Computed values

InAtBr2 (space group C2/m) by r²SCAN+rVV10 => hole density of states mass 1.5 m_e, effective density of valence states at 300 K 4.6e+19 per cm³, distance to the next valence band 0.07 eV
Sr2AgNpS5 (space group Cmc21, no. 36) by r²SCAN shifted to the HSE06 gap => calculated onset above band gap 0.16 eV, onset of direct absorption at 10 per μm 1.20 eV, direct absorption at 589 nm 17 per μm, efficiency of an ideal solar cell 0.5 μm thick by direct absorption 24.4 %
Nb4Ga2N (space group Pbam, no. 55) by DFT (r2SCAN) => electrons per atom (filled shells, Nb 4d) 4.0, band centre from the Fermi level (filled shells, Nb 4d) -2.25 eV, electrons per atom (filled shells, Ga 4s) 1.1, band centre from the Fermi level (filled shells, Ga 4s) -6.58 eV, electrons per atom (filled shells, Ga 4p) 2.2, band centre from the Fermi level (filled shells, Ga 4p) -2.65 eV
La4Ge2Sb (space group I-42d, no. 122) by DFT (r2SCAN) => formation energy -1.09 eV/atom
CaPdCuZn (space group R3m) by DFT (r2SCAN) => permittivity at 633 nm (ε1) -6.3, permittivity at 633 nm (ε2) 4.1
Cs2GdYTe4 (space group P-3m1) by r²SCAN+rVV10 => magnetic moment 0.00 μB/atom
La6Co3Ga (space group P21/m, no. 11) by DFT (r2SCAN) => field gradient Vzz (Ga) 7.42 ×10²¹ V/m², field gradient's asymmetry (Ga) 0.29, quadrupole coupling size (Ga) 30.7 MHz, highest NQR line (Ga) 15.6 MHz
Cs3AcTa2O8 (space group P-3m1) by DFT (r2SCAN) => r2SCAN gap without the coupling 4.95 eV